Task: estimate the hybrid DFT (HSE06) result for BiRbF4 [P4/mmm].
Answer: calculated E_g^dir 6.49 eV

Q: What does RPBE against the same mixture give for RhLiSiO4 [Imma] (compare: mixture)?
A: The energy above the competing-phase mixture (RPBE) is 51 meV per atom.

Q: What does DFT (r2SCAN) give for Ra2MgUO6 [P63mc]?
A: The cell volume per atom is 16 Å^3/atom.

Task: estimate the hybrid DFT (HSE06) result for LuBiWO6 [Pc].
Answer: calculated E_g^dir 4.05 eV, mass density 9.23 g/cm^3 and formation energy ΔE_cp relative to the most competing phases 20 meV per atom

Task: estimate the r²SCAN+rVV10 result for Be13K [Fm-3c].
Answer: mass density 1.83 g/cm^3, formation energy ΔE_cp relative to the most competing phases 116 meV per atom, E_coh 3.56 eV atom⁻¹ and DOS at the Fermi level 0.13 per eV per atom

Q: What does DFT (r2SCAN) give for Mg2CaN2 [P-3m1]?
A: The B_0 is 111 GPa.

Q: What does r²SCAN+rVV10 give for EuSb2O4Cl [P4/mmm]?
A: The mass density is 6.54 g/cm^3, the formation energy ΔE_cp relative to the most competing phases is -4 meV per atom and the E_coh is 4.64 eV atom⁻¹.

Task: estimate the DFT (r2SCAN) result for AlAgTe2 [Pna2_1].
Answer: mass density 5.26 g/cm^3, formation energy ΔE_cp relative to the most competing phases -33 meV per atom and E_coh 3.19 eV atom⁻¹

Q: What does r²SCAN with independent particles and HSE06's gap give for LiAl(SO4)2 [P-4] (gap: HSE06, wavelength: 589, thickness: 500)?
A: The independent-particle electronic dielectric constant is 2.17.

Q: What does DFT (r2SCAN) give for MoGaO3 [R-3]?
A: The mass density is 6.78 g/cm^3, the formation energy ΔE_cp relative to the most competing phases is 87 meV per atom and the E_coh is 5.31 eV atom⁻¹.

Task: estimate the DFT (r2SCAN) result for PbSb2F12 [Pa-3].
Answer: cell volume per atom 14 Å^3/atom

Task: estimate the DFT (r2SCAN) result for VNi2K2S4 [P4_2/mcm].
Answer: cell volume per atom 20 Å^3/atom

Task: estimate the r²SCAN+U result for FeCuKF6 [P4/nmm].
Answer: enthalpy of formation -2.5 eV atom⁻¹

Task: estimate the r²SCAN+rVV10 result for Ge2AsTe [R-3m].
Answer: enthalpy of formation 0.0 eV atom⁻¹

Q: What does DFT (r2SCAN) give for In2AuEu [Cmcm]?
A: The mass density is 9.80 g/cm^3, the formation energy ΔE_cp relative to the most competing phases is -3 meV per atom, the E_coh is 3.25 eV atom⁻¹ and the DOS at the Fermi level is 0.47 per eV per atom.

Task: estimate the PBEsol+DMFT at 600 K result for scacchite (MnCl2) (double counting: following, kelvin: 600).
Answer: minimum of the magnetic-ion character at the VBM and at the CBM (DMFT, 0 if gapless or if the gap is set by a wide band) 51 % and mean persistent Mn moment (DMFT) 4.9 μ_B